DFT results

r²SCAN gives monoclinic Mo1 O6 Y2 [C2/c] an effective hole mass along the crystallographic c axis of 0.81 m0.
r²SCAN gives monoclinic As4 Li7 V1 [C2/c] a m*h,b of 0.76 m0, a hole effective mass mh* at 6° from [100] of 1.9 m0 and a mh* (6° from c*) of 2.4 m0.
r2SCAN+rVV10 gives monoclinic Fe1 Rb1 S2 [C2/c] a hole effective mass at 13° from the c axis of 0.75 m0, a m*h,b of 1.4 m0 and a hole effective mass at 13° from the normal to the bc plane of 5.5 m0.
r2SCAN+rVV10 predicts that monoclinic Cs3 Pr2 Sc1 Se6 [C2/m] has an effective hole mass parallel to a of 0.56 m0, a m*h,b of 0.60 m0 and a hole effective mass perpendicular to the ab plane of 3.9 m0.
r²SCAN predicts that Li3InRh2O6 [C2/m] has a hole effective mass mh* at 17° from [100] of 3.3 m0, a m*h,b of 8.2 m0 and a mh* (17° from c*) of 15 m0.
r2SCAN+rVV10 predicts that monoclinic Ce1 Rb2 Te3 [C2/m] has a hole effective mass mh* at 6° from [100] of 2.4 m0, a m*h,b of 3.0 m0 and a mh* (6° from c*) of 8.9 m0.
r²SCAN predicts that orthorhombic silver(I) oxide [Cmcm] has a m*h,b of 0.62 m0, an effective hole mass parallel to a of 1.1 m0 and an effective hole mass along the crystallographic c axis of 2.5 m0.
r²SCAN gives orthorhombic barium gallate [Cmc2_1] an effective hole mass parallel to a of 15 m0, an effective hole mass along the crystallographic c axis of 23 m0 and a m*h,b of 46 m0.
r2SCAN+rVV10 predicts that TlPuSe4 [P4/nbm] has an ab-plane hole mass of 1.6 m0 and an effective hole mass along the crystallographic c axis of 8.5 m0.
r²SCAN predicts that YAl7N8 [Cm] has a mh* (12° from c*) of 4.6 m0, a m*h,b of 5.3 m0 and a hole effective mass mh* at 12° from [100] of 14 m0.
r²SCAN predicts that Tl3CuCd2F9 [C2/m] has a hole effective mass mh* at 10° from [100] of 2.1 m0, a m*h,b of 9.1 m0 and a mh* (10° from c*) of 12 m0.
r²SCAN predicts that orthorhombic Cs1 O6 Sc1 Se2 [Pnma] has an effective hole mass parallel to a of 7.9 m0, an effective hole mass along the crystallographic c axis of 12 m0 and a m*h,b of 18 m0.